Computed values

LAK on r2SCAN geometries predicts that an O atom (bonded to 1 In, 1 Ga and 1 Zn; 3.94 Å from the defect) at an O vacancy holding one H (charge +1; as H on metal; the missing O was bonded to 1 In, 2 Ga and 1 Zn; nearest metals Ga at 1.9 Å, Ga at 2.2 Å, In at 2.3 Å, Zn at 2.5 Å and Ga at 3.0 Å) in amorphous InGaZnO4 of low density (4.75 g/cm³) (remark: such values missed their lab check; a learned potential made the glass) has a ¹⁷O QCC (C_Q) of 5.78 MHz.
r²SCAN predicts that an O atom (bonded to 1 In, 1 Ga and 2 Zn; 2.52 Å from the defect) at interstitial H (charge -1; as a hydroxyl; nearest metals Ga at 2.3 Å, Ga at 2.4 Å, Zn at 2.6 Å, Zn at 2.6 Å and Zn at 2.6 Å) in a-InGaZnO (In:Ga:Zn = 2:1:1) (remark: such values missed their lab check; a learned potential made the glass; it may ionize in a larger cell; metals trap two of the electrons, and in HSE06 such forms are almost never as stable as charge +1) has a ¹⁷O QCC (C_Q) of 2.48 MHz and a quadrupole asymmetry parameter η of 0.78.
r²SCAN gives an O atom (bonded to 3 In; to 4 In without the defect; 3.29 Å from the defect) at an O vacancy (charge +2; the missing O was bonded to 3 In; nearest metals In at 2.1 Å, In at 2.5 Å, In at 3.3 Å, In at 3.4 Å and In at 3.5 Å) in non-crystalline In<sub>2</sub>O<sub>3</sub> (remark: such values missed their lab check; a learned potential made the glass; includes a lasting rearrangement of the glass) a ¹⁷O QCC (C_Q) of -4.48 MHz and a quadrupole asymmetry parameter η of 0.60.
r²SCAN gives an O atom (bonded to 2 Ga and 1 Zn at 1.86 to 2.04 Å) in a-InGaZnO (In:Ga:Zn = 1:3:2) (quenched sample no. 4, free of defects) (remark: such values missed their lab check; a learned potential made the glass) a ¹⁷O QCC (C_Q) of -6.14 MHz and a quadrupole asymmetry parameter η of 0.70.